Q: What does PET-OMAD-S+D3(BJ) (machine-learned potential) give for Lu3ScSb4 (Pm-3m) (+3% uniaxial strain along [111])?
A: The strain-induced change in total energy is -0.651 meV/atom and the σ (uniaxial, tension positive) is -0.245 GPa.

Task: estimate the r²SCAN result for Li2BeSiTe4 (P1) (+4.5% biaxial strain in the (001) plane).
Answer: strain-induced change in total energy 10.54 meV/atom and mean in-plane stress σ_∥ (positive = tensile) 1.306 GPa

Task: estimate the EAM (force field) result for Al₃Zr₂ (Fdd2) (biaxially strained by -1% in the (001) plane) (remark: doubtful: it relaxed to a cell whose proportions differ from the given one's by over 8%).
Answer: strain-induced change in total energy 0.993 meV/atom and mean in-plane stress σ_∥ (positive = tensile) -0.816 GPa

Q: What does GGA-PBEsol give for a sheet of Sb2S3 (-1.6% uniaxial strain along a shortest lattice vector)?
A: The strain-induced change in total energy is 1.402 meV/atom and the uniaxial membrane stress (negative in compression) is -0.701 N/m.